DFT results

At the rev-vdW-DF2 level, SiH2I2 adsorbed on bare Cu(100) (coverage 0.99 per nm², reacted: split into SiH2 (on Cu) and 2 × I (on Cu), 2 I-Si bonds opened) (remark: the same calculation in r2SCAN+rVV10 missed its lab check; other products may be lower) shows an adsorption energy with surface reaction, referenced to the gas-phase molecule (exothermic negative) of -2.97 eV.